First-principles data

We ran DFT (r2SCAN) on Sn$_{\mathrm{Ti}}$ (site 1 of 4) in trigonal HfTi$_4$NbN$_6$ (space group P3m1) (1 in every 16 substituted) (remark: doubtful: the cell isn't fully relaxed) and found that its density of states within about 0.4 eV of the Fermi level is 0.422 states/eV per atom.
When C$_{\mathrm{i}}^{×}$ in tetragonal Ir$_3$Pt (space group I4/mmm) (32-site supercell) is calculated with optB86b-vdW, the density of states within about 0.4 eV of the Fermi level is 1.099 states/eV per atom.
We ran hybrid DFT (HSE06) on orthorhombic ordered Cs$_{0.5}$Rb$_{0.5}$PbBi (space group Imm2) and found that its volume is 44.1 Å³/atom.
When Sc$_{\mathrm{Ba}}$ in cubic BaZrO$_3$ (space group Pm$\bar{3}$m) (1 in every 8 substituted) is calculated with hybrid DFT (HSE06), the computed widest gap near the Fermi level is 4.583 eV, the computed gap between filled and empty levels is 0.154 eV and the largest spin moment on one atom is 0.582 μB. In experiments on undoped BaZrO3 (cubic perovskite, Pm-3m), the band gap is 5.3 eV.
We ran PBEsol+DMFT on Na$_{\mathrm{Fe}}$ in rhombohedral BiFeO$_3$ (space group R3c) (1 in every 8 substituted) and found that its largest lasting moment of a d shell in the paramagnet is 4.684 μB and its largest instantaneous moment of a d shell is 4.713 μB.
When V$_{\mathrm{Pd}}^{×}$ (site 2 of 3) in monoclinic Pd$_3$NiSi$_4$ (space group Pm) (32-atom cell, chemical potentials of the pure elements) is calculated with r2SCAN+SOC (remark: doubtful: it includes the strain energy of another functional's geometry), the formation energy is 2.36 eV.
We ran hybrid DFT (HSE06) on V$_{\mathrm{As}}^{×}$ in monoclinic ordered Ga$_{0.25}$Al$_{0.75}$P$_{0.75}$As$_{0.25}$ (space group Pm) (32-site supercell) (remark: doubtful) and found that its computed widest gap near the Fermi level is 1.295 eV, its net spin moment of the cell is 0.001 μB and its largest spin moment on one atom is 0.001 μB.
When tetragonal ZrPt$_6$Ag (space group P4/mmm) is calculated with DFT (r2SCAN), the density of states within about 0.4 eV of the Fermi level is 0.755 states/eV per atom.